We ran HSE06 on H_ad–Ni_W complex, free-standing 2H-phase WSe2 single layer (remark: not checked against measurements) and found that its association energy (positive if bound) for neutral pair from neutral constituents is 2.24 eV. When Mn on Mo's site beside an adatom of H in free-standing monolayer 2H-MoTe2 is calculated with r2SCAN+rVV10 (remark: the same atoms are lower as another defect; not checked against measurements), the association energy (positive if bound) for neutral pair from neutral constituents is 0.92 eV. We ran RPBE on Al-Li divacancy in Al3Li [Pm-3m] (remark: not checked against measurements; its lowest form is 2 × Li vacancy plus Li on Al's site) and found that its association energy (positive if bound) for 2 × Li vacancy and Li on Al's site is -0.02 eV.